Within HISS, Ti₂IrAl₅ in C2/m is found to have an elastic-constant Debye temperature T_D of 501.1 K.

Within HSE06, Sc2AlSi2 in Immm is found to have an elastic-constant Debye temperature T_D of 597.5 K.

Within PBEsol, Ca₃AsBrCl₂ in P4/mmm is found to have an elastic-constant Debye temperature T_D of 322.6 K.

Within PET-MAD-S 1.6 (machine-learned potential), ordered KIn₀.₅Ga₀.₅Te₂ in C2 is found to have an elastic-constant Debye temperature T_D of 145.3 K.

Within r2SCAN, Co₅RuAl₆ in Cmmm is found to have an elastic-constant Debye temperature T_D of 672.1 K.

Within PBEsol, ZnTiO3 in Pnma is found to have an elastic-constant Debye temperature T_D of 655.5 K.

SrLa2S2F4 in I4/mmm was studied in PBEsol, where its elastic-constant Debye temperature T_D equals 380.7 K.

Pb₃CdTe₄ in R3̄m was studied in r²SCAN+rVV10, where its elastic-constant Debye temperature T_D equals 162.9 K.

Within HSE06, Cs₂MnCl₄ in I4/mmm (remark: not the ground state) is found to have an elastic-constant Debye temperature T_D of 165.6 K.

ordered Zr₀.₅Ti₀.₅MoSi in Pmn2₁ (cell parameters taken from HfZrMo₂Si₂) was studied in PBEsol, where its elastic-constant Debye temperature T_D equals 494.8 K.

Within PET-MAD-S 1.6 (machine-learned potential), rhombohedral AgSbTe₂ is found to have an elastic-constant Debye temperature T_D of 177.1 K.

YPtP in P6̄m2 was studied in vdW-DF2, where its elastic-constant Debye temperature T_D equals 240.2 K.

Within PBEsol, RbYbSe2 in P63/mmc is found to have an elastic-constant Debye temperature T_D of 220.5 K.

YGaO₃ in Imma was studied in r2SCAN, where its elastic-constant Debye temperature T_D equals 514.2 K.

Within r2SCAN, La₄Al₃Cd in C2/m is found to have an elastic-constant Debye temperature T_D of 260.9 K.

VO₂ in Fm3̄m was studied in vdW-DF2, where its elastic-constant Debye temperature T_D equals 703.6 K. Experiment gives VO2 (phase not stated) a Debye temperature of 750 K (150 to 300 K, calorimetric, heat capacity).